[r2SCAN+rVV10//rev-vdW-DF2] ZrAl3 [I4/mmm], (001) surface, outer planes as cut: Zr/Al/Al2/Al at depths of 0.0/0.1/2.3/4.4 Å, axes: 4.0 × 4.0 × 17.3 Å (remark: not checked against measurements): E_surf (at mid-range chemical potentials) = 2.50 J/m2
[r2SCAN+rVV10] tetramethylethylenediamine adsorbed on bare Cu(111), coverage 0.67 per nm², intact: distortion energy of the surface on adsorption = 0.23 eV, energy cost of distorting the adsorbate from its free geometry to its adsorbed geometry = 0.27 eV, adsorbate-surface interaction energy relative to the deformed fragments = -2.10 eV, nonlocal correlation contribution to the adsorption energy (dispersion) = -0.77 eV
[PBEsol + Boltzmann transport] hexagonal close-packed Ru(10-10) coated with a thin melt-quenched TaN film, layer areal density 43 atoms nm⁻², mean over 2 realizations, cleaved with the outermost plane 0.78 Å above the second, in-plane cell area 92 Å² (remark: the same calculation in r2SCAN missed its lab check; a learned potential made the layer): drift-momentum loss fraction 1 − p on electron scattering (specular = 0) = 0.724, dρ/d(1/t) per surface in the thick-film limit, averaged over transport directions = 4.91 μΩ cm nm, Δρ·d per surface, thick-film limit, I ∥ [1-210] = 6.42 μΩ cm nm, Δρ·d per surface, thick-film limit, I ∥ [0001] = 3.41 μΩ cm nm
[r2SCAN+rVV10] HCl adsorbed on fluorinated bixbyite In2O3(111) with 10.1 F per nm², coverage 0.56 × 10¹⁴ cm⁻², molecular state (remark: one of several forms of this termination; at best metastable, as a reacted form is lower in r2SCAN+rVV10): shortest H-bond distance r(H···F), adsorbate Cl-H donor = 1.92 Å, largest Cl-H bond length change upon adsorption = 0.019 Å
[HISS + transition-state theory with r2SCAN prefactors] oxygen vacancy (V_O) in amorphous indium gallium zinc oxide with In:Ga:Zn = 2:1:1, number of atoms: 171, sample index: 8 (remark: a learned potential made the glass; not checked against measurements): activation energy of the defect diffusion coefficient, charge +2, 100–400 °C = 1.59 eV, log10 of the diffusion pre-exponential factor D0 in cm²/s, charge state +2, 100 to 400 °C = -2.1
[r2SCAN ΔSCF on r2SCAN+rVV10 geometries] bare (10-10) face of AlN, surface N atom (bonded to 3 Al; level with the surface's top heavy atom; one of 6 alike) (remark: its lab check passed, but had no case like this): N 1s ionization potential (IP, relative to vacuum, aligned to one experimental line) = 400.17 eV, N 1s core-level shift with respect to the substrate line = -0.94 eV, N 1s XPS shift due to initial-state effects, measured from the substrate's own peak = -0.97 eV, final-state (screening) contribution to the N 1s binding energy shift from the substrate line = 0.03 eV
[DFT-r2SCAN] tetragonal (P42/nmc) phase of HfO2 doped with Al on 6.25% of cation sites, with 1.56% of the O sites vacant for charge compensation, lattice-matched to the polar phase's (001) plane under -2% biaxial strain, own minimum-energy orientation, cation disorder from a single Hf30Al2O63 SQS (remark: the same calculation in r2SCAN+rVV10 missed its lab check; the tetragonal cell is distorted, and is tetragonal only on average): relative energy with respect to the ferroelectric Pca2_1 film = 16.3 meV per formula unit
[RPBE//rev-vdW-DF2] CCCC adsorbed on Co/Si-terminated CoSi(100) (remark: the same calculation in rev-vdW-DF2 missed its lab check): reaction energy of formation from gaseous CH4 and gaseous H2 = 9.10 eV
[ωB97M-V//ωB97X-D3(BJ)] gas-phase dissociative ionization e⁻ + BMe2(OEt) → BMe2⁺ + OEt + 2 e⁻ (remark: not checked against measurements; a structure keeps a stray imaginary mode): thermodynamic threshold (T = 0 K) = 11.70 eV
[HSE06 ΔSCF on r2SCAN geometries] rutile germanium dioxide [P42/mnm], Ge vacancy next to an interstitial H atom, charge -3, atom: Ge with 6 O at 1.76 to 2.00 Å, 2.7 Å from the defect (remark: such values missed their lab check): ΔBE(Ge 2p) vs. defect-free bulk = -1.53 eV
[DFT (LDA)] rutile TiO2/SiO2 (001) superlattice, 1 and 1 cation planes in turn, stress-free, space group Cmmm, the ideal rutile cell's axes a ≤ b, single domain at 0 K and fixed strain (remark: the same calculation in r2SCAN+rVV10 missed its lab check; undoped rutile TiO2 comes out much too soft): dielectric constant κ normal to the layers, averaged over the field range ±1 MV/cm = 146, induced polarization perpendicular to the layers at E = 1 MV/cm = 12.82 μC/cm², energy storage density (ESD) for a cross-plane field of 1 MV/cm = 5.42 J/cm³
[r2SCAN-D4/SMD//B3LYP-D4] the aqueous cleavage of the Zr-N bond of ZrF3-NHZr(OH)3 (a cluster model of the oxidised surface of a nitride of Zr) by HF, 3 further explicit waters, etchant at 1 mol/L, a path on which the metal first binds the new group (remark: this method missed its lab check; the change with temperature is unreliable; the metal has fewer neighbors than in many solids, so may react far more easily than its film; the metal may hold too few waters; ωB97M-V's barriers on metals are below measured ones; forms with a further bridge, which can be much lower, were left out): log₁₀(k_TST/s⁻¹) per bond (80 °C, [etchant] = 1 M) = 4.5
[r2SCAN+rVV10] wurtzite AlN alloyed with Gd at 33.3% of the cation sites, (0001) film, biaxial strain ε = -1%, one quasi-random cation arrangement in an Al32Gd16N48 cell (remark: not checked against measurements): lattice parameter a = 3.316 Å, lattice parameter c = 5.289 Å
[scalar-relativistic ωB97M-V] an isolated pair of neutral Mg and Se atoms, lowest electronic state found, head-on collision, by centre-of-mass energy (remark: not checked against measurements): distance of closest approach at 1 eV = 1.786 Å, distance of closest approach at 3 eV = 1.680 Å, distance of closest approach at 10 eV = 1.477 Å, distance of closest approach at 30 eV = 1.211 Å, distance of closest approach at 100 eV = 0.911 Å, distance of closest approach at 300 eV = 0.689 Å
[DFT-PBEsol] tantalum nitride (TaN) [P-6m2], randomly distributed C_N substitutional defects, 2.9 defects per 100 lattice sites, i.e. 6% of the N sublattice: smallest nearest-neighbour separation between carbon atoms = 4.11 Å, shortest C–N distance = 2.87 Å, shortest C–Ta distance = 2.21 Å, smallest nearest-neighbour separation between nitrogen atoms = 2.85 Å, shortest N–Ta distance = 2.20 Å, smallest nearest-neighbour separation between tantalum atoms = 2.86 Å
[PBE0-D3(BJ)//ωB97X-D3(BJ)] gaseous RhCp(C2Me2), name: (2-butyne)(cyclopentadienyl)rhodium (remark: not checked against measurements): ionisation energy (vertical) = 7.49 eV, adiabatic ionization energy = 6.86 eV, vertical electron affinity = 0.26 eV, EA (adiabatic) = 0.60 eV, vertical detachment energy (VDE) of the anion = 0.88 eV
[ωB97M-V//ωB97X-D3(BJ)] vapor-phase elimination of atomic Br from RuCl2Br2 to give RuCl2Br (remark: not checked against measurements): BDE(0 K) = 1.80 eV
[DFT-PBEsol] wurtzite GaN with Lu on 8.33% of the cation sites, stress-free, one quasi-random Ga44Lu4N48 cell, uniform polarization reversal through the layered hexagonal structure (remark: the same calculation in r2SCAN+rVV10 missed its lab check; real films switch at far lower fields): Ec,int from the path's maximum slope, forward direction = 34.5 MV/cm, Ec,int from the path's maximum slope, backward direction = 34.6 MV/cm
[transition-state theory on r2SCAN+rVV10] bare W(110), reaction Hf(NMe2)4 → C8H23HfN4* + H* (by C-H scission; Hf(NMe2)4 = tetrakis(dimethylamido)hafnium) at a full inhibitor layer of hexanethiol (bound by HexSH → C6H13S* + ½ H2; 6.1 per nm²), less one molecule per cell,, 1.48 nm² cell, gas at 10 Pa (remark: not checked against measurements; from a constrained structure, not a true saddle; the final products' energy is unknown; the inhibitors move aside, over an unknown barrier; the reference layer relaxed to a lower form; with estimated vibrations): lg(r_net / s⁻¹) per site, competing pathways excluded, T = 150 °C = -64.5, lg(r_net / s⁻¹) per site, competing pathways excluded, T = 250 °C = -53.5, lg(r_net / s⁻¹) per site, competing pathways excluded, T = 350 °C = -46.0
[DFT-r2SCAN] HfZrO4 [Pc], C on O's site next to Ta on Hf's site, polar orthorhombic phase, Hf and Zr in alternate (001) planes, charge -1, at a 4-fold site of O, C1 symmetry, local vibrational mode: the only one, mainly a stretch of Ta-C (remark: its lab check passed, but had no case like this): harmonic isotopic shift Δν relative to ¹²C on ¹³C labeling of the defect's C atom = -30.6 1/cm
[DFT-r2SCAN] a-In-Zn-O (cation ratio In:Zn = 1:1), O atom (neighbours Zn at 2.04 Å (which has 4 O), Zn at 2.07 Å (4 O), In at 2.15 Å (5 O), In at 2.21 Å (6 O); 2.74 Å from the defect) at an O vacancy (charge 0; the missing O was bonded to 2 In and 2 Zn; nearest metals Zn at 1.6 Å, In at 2.0 Å, Zn at 2.1 Å, In at 2.3 Å and Zn at 3.4 Å) (remark: such values missed their lab check; a learned potential made the glass; it may ionize in a larger cell): NQCC C_Q for ¹⁷O = 2.50 MHz, quadrupolar asymmetry = 0.81
[r2SCAN with HSE06 band edges + a polaron self-interaction correction] ZrO2 [P42/nmc], interstitial Na (remark: a lower state may be missing; such peaks were too low in GaN): emission peak energy for radiative hole capture in charge state 0 = 4.57 eV
[r2SCAN+rVV10//rev-vdW-DF2] CH2C(CH)N* → CH2C(C)N* + H* on the Si-terminated (10-11) surface of hexagonal MoSi2 (remark: not checked against measurements): ΔE of reaction with adsorbates at infinite separation = 0.25 eV
[DFT-r2SCAN] amorphous In-Ga-Zn oxide (In:Ga:Zn = 1:1:4), O atom (bonded to 1 In, 1 Ga and 2 Zn; 3.47 Å from the defect) at interstitial H (charge -1; as a hydroxyl; nearest metals Zn at 2.2 Å, Zn at 2.7 Å, In at 2.7 Å, Zn at 2.7 Å and Zn at 2.8 Å) (remark: not checked against measurements; a learned potential made the glass; it may ionize in a larger cell; metals trap two of the electrons, and in HSE06 such forms are almost never as stable as charge +1; without the cell's charged background, about 0.2 eV higher per unit of positive charge; with the core hole its sign may differ): O 1s BE shift (initial state only) vs. mean O BE of the defect-free film = 0.02 eV, O 1s binding energy shift without final-state effects, relative to the same atom in the absence of the defect = -0.09 eV
[DFT-r2SCAN] a-In-Zn-O (cation ratio In:Zn = 1:3), Zn atom (bonded to 5 O; 3.77 Å from the defect) at an O vacancy (charge 0; the missing O was bonded to 2 In and 2 Zn; nearest metals Zn at 1.6 Å, Zn at 1.8 Å, In at 1.9 Å, In at 2.8 Å and Zn at 2.9 Å) (remark: such values missed their lab check; a learned potential made the glass): ⁶⁷Zn quadrupole coupling C_Q (eQV_zz/h) = 15.0 MHz, quadrupolar asymmetry = 0.28
[PBEsol ΔSCF on r2SCAN+rVV10 geometries] (101) face of alpha-cristobalite SiO2 carrying 4.9 hydroxyls per square nanometre as single silanols, O atom (in C4H12NO3Si; bonded to H and O; accepting 2 H bonds from O, donating an H bond to O) of the adsorbed product of the step O-SiMe2(NMe2)* + O3 → O-SiMe2(NMeCH2-OOOH)* (earlier: SiMe2(NMe2)2 binds at O-H and loses NMe2 as HNMe2), surface coverage 0.61 nm⁻² (remark: not checked against measurements; the product may have lower forms; less sure, as electrons probably drifted into a level that the hole pulls down): O 1s CLS vs. O-bonded O in gas-phase O3 = -2.16 eV
[ωB97M-V//ωB97X-D3(BJ)] gaseous Ru(OAc)2, name: bis(acetato)ruthenium: E(cation, optimized) − E(cation, neutral geometry) = -0.23 eV, change in anion energy upon geometry optimization from the neutral structure = -0.12 eV
[PBEsol + Landauer transport] the Σ5 (001) twist grain boundary in rock-salt ZrN (remark: the same calculation in r2SCAN missed its lab check on pure metals' clean boundaries): areal resistance = 1.25 fΩ m², mean electron reflectance = 56.7 %, G/A (Landauer) = 0.4547 ×10¹⁵ S/m²
[DFT-r2SCAN] corundum (alumina), N-on-O substitution next to a Si-on-Al substitution, charge 0, C1 symmetry, atom: the defect's N, with 1 Si and 3 Al as neighbours: Einstein wavenumber ν̃_E in the stiffest direction with the remaining atoms held fixed = 879 1/cm, Einstein wavenumber along the intermediate principal axis (all other atoms fixed) = 740 1/cm, single-atom vibrational frequency in the softest direction with all other atoms frozen = 563 1/cm
[ωB97M-V/SMD//B3LYP-D4] second transition state in the aqueous cleavage of the Si-Si bond of Si(OH)3-SiH3 (a cluster model of silicon) by HF2⁻, no further explicit waters, etchant at 1 mol/L, associative path; at this point: Si-Si breaks and 2 H transfers: Si-Si Wiberg bond order (bond to the leaving group) = 0.17, central Si atomic charge (IAO) = 1.95 e, leaving Si atom charge (IAO) = -0.29 e
[rev-vdW-DF2] Si(110) with an adlayer of Cl, band of the antisymmetric Si-Cl stretch of Cl bonded to Si (2 modes per cell) at the reacting site after the step SiCl2(g) + Cl* → SiCl3* (at a surface Si atom), cell covering 1.3 square nanometres (remark: not checked against measurements; the product may have lower forms): IR intensity per cell with the field normal to the surface = 0.0 km/mol
[DFT-r2SCAN] a-InGaZnO4 model prepared by cooling at 270 K/ps, O atom (bonded to 3 Ga; to 2 Ga without the defect; 2.74 Å from the defect) at an O vacancy holding one H (charge -1; as H on metal; the missing O was bonded to 1 In and 2 Ga; nearest metals Ga at 1.7 Å, Ga at 1.8 Å, In at 2.5 Å, Ga at 3.4 Å and Zn at 3.4 Å) (remark: such values missed their lab check; a learned potential made the glass; metals trap two of the electrons, and in HSE06 such forms are almost never as stable as charge +1; includes a lasting rearrangement of the glass): NQCC C_Q for ¹⁷O = 5.93 MHz, quadrupolar asymmetry = 0.20